Computed values

Calculations on HfCl4 adsorbed on a full inhibitor layer of 1,3-diisopropylimidazol-2-ylidene (bound by IiPr → IiPr*; 1.3 per nm²) on bare copper(111) (1.48 nm² supercell) with rev-vdW-DF2//r2SCAN+rVV10 (remark: not checked against measurements; it binds more strongly between the inhibitors) yield a molecular adsorption energy (negative if bound) of -0.46 eV.
With transition-state theory on optB88-vdW//r2SCAN+rVV10, we obtain for the reaction Ru(EtCp)2 → C14H17Ru* + H* (by C-H scission, with the H going to the surface's O; Ru(EtCp)2 = bis(ethylcyclopentadienyl)ruthenium) at a full inhibitor layer of aniline (bound by aniline → C6H6N* + ½ H2; 4.0 per nm²), less one molecule per cell, on Ru(0001) surface covered by a quarter monolayer of oxygen on hcp sites in a (2×2) pattern (supercell area 1.76 nm², p_gas = 10 Pa) (remark: not checked against measurements; an unconfirmed saddle; with estimated vibrations) a log10 of the rate constant of the reaction from the adsorbed state in s⁻¹ (250 °C) of 3.0.
Calculations on (cyclopentadienyl)tris(dimethylamido)zirconium adsorbed on a full inhibitor layer of butanethiol (bound by BuSH → C4H9S* + ½ H2; 5.6 per nm²), less one molecule per cell, on clean TiN(100) surface (1.78 nm² supercell) with optB88-vdW//r2SCAN+rVV10 (remark: not checked against measurements; its electronic state is in doubt; the reference layer relaxed to a lower form) yield a molecular adsorption energy (negative if bound) of -0.84 eV.
Calculations on the reaction O-H* + Hf(NMe2)4 → O-Hf(NMe2)3* + HNMe2 (Hf(NMe2)4 = tetrakis(dimethylamido)hafnium) at a full inhibitor layer of (3-aminopropyl)triethoxysilane (bound by APTES + H* → SiC7H18NO2* + C2H6O; 1.7 per nm²), less one molecule per cell, on amorphous HfO2 with 6.7 OH per nm² (1.19 nm² cell, gas at 10 Pa) with transition-state theory on rev-vdW-DF2//r2SCAN+rVV10 (remark: not checked against measurements; one patch of a glass that a learned potential made; the reference layer relaxed to a lower form; with estimated vibrations) yield a log10 of the net rate per site in s⁻¹, ignoring competing reactions (150 °C) of 4.1, a log10 of the net rate per site in s⁻¹, ignoring competing reactions (250 °C) of 2.9 and a log10 of the net rate per site in s⁻¹, ignoring competing reactions (350 °C) of 1.6.
With transition-state theory on optB88-vdW//r2SCAN+rVV10, we obtain for the reaction Hf(MeCp)2Me2 → C14H19Hf* + H* (by C-H scission; Hf(MeCp)2Me2 = dimethylbis(methylcyclopentadienyl)hafnium) at a full inhibitor layer of acetylacetone (enol) (bound by Hacac → C5H7O2* + ½ H2; 2.7 per nm²), less one molecule per cell, on bare tungsten(110) (supercell area 1.48 nm², p_gas = 10 Pa) (remark: not checked against measurements; assumes that the H is carried off; with estimated vibrations) a log10 of the net rate per site in s⁻¹, ignoring competing reactions (150 °C) of 3.5, a log10 of the net rate per site in s⁻¹, ignoring competing reactions (250 °C) of 3.8 and a log10 of the net rate per site in s⁻¹, ignoring competing reactions (350 °C) of 2.9.
Calculations on the reaction O-[C3H9Si]* + Mn(iPr-amd)2 → O-Mn(iPr-amd)* + [C3H9Si]iPr-amd (Mn(iPr-amd)2 = bis(N,N'-diisopropylacetamidinato)manganese) at a full inhibitor layer of (dimethylamino)trimethylsilane (bound by SiMe3(NMe2) + H* → SiC3H9* + C2H7N; 2.8 per nm²), less one molecule per cell, on amorphous SiO2 with 4.1 OH/nm² (1.45 nm² supercell) with ωB97M-V//r2SCAN+rVV10 (remark: not checked against measurements; one patch of a glass that a learned potential made; the slab has a lower form) yield a reaction energy (from the separated reactants to the adsorbed products) of -0.08 eV and a reaction energy (from the separated reactants to the separated products) of 0.54 eV.